Computed values

r²SCAN predicts that Al₃ZnRh₄ in Im3̄m, cubic (spin-orbit: if heavy) has a phonon-limited resistivity at 300 K along the best direction in r2SCAN, with any correction for spin-orbit coupling of 3.78 μΩ cm, a ratio of the highest to the lowest resistivity by direction in r2SCAN, with any correction for spin-orbit coupling of 1.00, a phonon-limited resistivity at 77 K by Ziman's formula in r2SCAN, with any correction for spin-orbit coupling of 0.44 μΩ cm, a rise of the phonon-limited resistivity with temperature at 300 K in r2SCAN, with any correction for spin-orbit coupling of 0.388 % per K, a Drude lifetime of the electrons at 300 K in r2SCAN, with any correction for spin-orbit coupling of 57.2 fs and a plasma energy in r2SCAN, with any correction for spin-orbit coupling of 4.76 eV.
r²SCAN+rVV10 gives the Ag₂Tl₂TeS (1 0 0) surface in P2₁/m, monoclinic a surface energy of 0.36 J/m².
r²SCAN, harmonic predicts that Cr₃Li₈Si₆F₆ in I4/mmm, tetragonal has a lowest optical phonon at Γ (negative if imaginary) by r2SCAN of 53 cm⁻¹, a highest phonon at Γ without the LO shift by r2SCAN of 660 cm⁻¹, a lowest phonon among the waves that double the cell (negative if imaginary) by r2SCAN of -111 cm⁻¹, a most imaginary phonon (negative, or 0 if there is none) by r2SCAN of -111 cm⁻¹ and a top of the phonon spectrum by r2SCAN of 660 cm⁻¹.
r²SCAN gives GaZnF₅ in P1̄, triclinic a shear modulus of 33 GPa and a Young's modulus of 86 GPa.
HSE06+D3 gives CdI2-type SiS₂ a calculated band gap of 2.23 eV.
r²SCAN gives AlS in Imm2 (temperature: 300) a lattice thermal conductivity in its best direction at 300 K by the Boltzmann equation in r2SCAN of 23.87 W/(m K), a mean lattice thermal conductivity with one isotope of each element at 300 K by the Boltzmann equation in r2SCAN of 17.62 W/(m K), a share of the heat-carrying phonons' scattering that is by four-phonon collisions at 300 K by the Boltzmann equation in r2SCAN of 7.5 %, a free path beyond which half of the heat is carried at 300 K by the Boltzmann equation in r2SCAN of 70.1 nm, a lattice thermal conductivity along a at 300 K by the Boltzmann equation in r2SCAN of 23.87 W/(m K) and a lattice thermal conductivity along b at 300 K by the Boltzmann equation in r2SCAN of 13.00 W/(m K).
phonons alone in r²SCAN, at 300 K gives Ti₃MgN₄ in Pm3̄m, cubic (spin-orbit: if heavy) a phonon-limited resistivity at 300 K of 22.76 μΩ cm and a mean free path of electrons at 300 K in r2SCAN, with any correction for spin-orbit coupling of 5.1 nm.
r²SCAN gives Nb₃SnBaKO₉ in P3m1, trigonal a root-mean-square Fermi velocity of 5.23 10⁵ m/s.
PBEsol predicts that Zn₃Pt₃TiHf₂ in Cmcm, orthorhombic has a density of 13.48 g/cm³, an energy above competing phases of 11 meV/atom and a states at Fermi level of 0.48 per eV per atom.
r²SCAN predicts that InPtDy in P6̄2m, hexagonal has a spread of the superconducting gap over the Fermi surface in r2SCAN of 40 %, a coherence length without defects in r2SCAN of 83 nm, a London penetration depth without defects in r2SCAN of 66 nm, a product of λ and the phonons' mean square energy in r2SCAN of 101 meV² and a logarithmic mean energy of the phonons that couple in r2SCAN of 10.0 meV.
HSE06 gives BaGeO₃ in P6₃cm, hexagonal a calculated band gap of 5.65 eV.
r²SCAN predicts that the Al₃Ni₄Mn (1 1 0) surface in Im3̄m, cubic has a surface energy of 1.80 J/m².
r²SCAN predicts that ScCaB₃O₇ in Cmm2, orthorhombic has a shear modulus of 123 GPa and a Young's modulus of 308 GPa.
r²SCAN gives Mo3NiB3 in Cmcm (spin-orbit: if heavy) a phonon-limited resistivity at 300 K along the best direction in r2SCAN, with any correction for spin-orbit coupling of 20.69 μΩ cm, a ratio of the highest to the lowest resistivity by direction in r2SCAN, with any correction for spin-orbit coupling of 1.42, a phonon-limited resistivity at 77 K by Ziman's formula in r2SCAN, with any correction for spin-orbit coupling of 1.83 μΩ cm, a rise of the phonon-limited resistivity with temperature at 300 K in r2SCAN, with any correction for spin-orbit coupling of 0.433 % per K, a Drude lifetime of the electrons at 300 K of 13.9 fs and a plasma energy in r2SCAN of 3.86 eV.
HSE06 predicts that Ba2CeS4 in Pbam has a calculated least direct gap of 2.39 eV.
r²SCAN predicts that Al₄Be₄C₂Se₃S₃ in Pmm2, orthorhombic (temperature: 300) has a lattice thermal conductivity along c at 300 K by the Boltzmann equation in r2SCAN of 20.84 W/(m K) and a rise in the lattice thermal conductivity in r2SCAN at 300 K with one isotope of each element of 22.3 %.